Within PBEsol, SrTiO₃ (perovskite, 4 f.u. cell, 1 La in place of Sr, 1 N in place of O) (relaxed to zero stress, lowest-energy configuration sampled, SG P1) (remark: not checked against measurements) is found to have a softest optical mode frequency at Γ (20 atoms per cell, LO-TO splitting not included) of 65 cm⁻¹ and a highest Γ-point optical phonon frequency (20-atom cell, without LO-TO splitting) of 846 cm⁻¹.
Al/Sb co-substituted anatase TiO₂ with 1 Al and 1 Sb on the Ti sublattice per 8 f.u. (most stable ordering identified (P4̄2m), optimized at zero stress) was studied in PBEsol (remark: not checked against measurements), where its softest optical mode frequency at Γ (24 atoms per cell, LO-TO splitting not included) equals 70 cm⁻¹ and its highest Γ-point optical phonon frequency (24-atom cell, without LO-TO splitting) equals 811 cm⁻¹.
Within PBEsol, Zr-doped anatase TiO₂ (3 Zr replacing Ti per 8 f.u.) (one quasirandom arrangement, vanishing stress tensor, sp. gr. P2) (remark: not checked against measurements) is found to have a softest optical mode frequency at Γ (24 atoms per cell, LO-TO splitting not included) of 38 cm⁻¹ and a highest Γ-point optical phonon frequency (24-atom cell, without LO-TO splitting) of 810 cm⁻¹.
Within PBEsol, a (110) superlattice of rock-salt SrO and BaO (1 and 1 cation planes in turn, stress-free, space group P4mm) (remark: not checked against measurements) is found to have a softest optical mode frequency at Γ (8 atoms per cell, LO-TO splitting not included) of 82 cm⁻¹ and a highest Γ-point optical phonon frequency (8-atom cell, without LO-TO splitting) of 267 cm⁻¹.